Computed values

compound, space group, theory, CIE L*, color coordinate a*, b* (CIELAB color), CIELAB chroma C*
LaCo2B6 (lanthanum cobalt boride), "Immm, no. 71", DFT (r2SCAN), 74, 2, 8, 8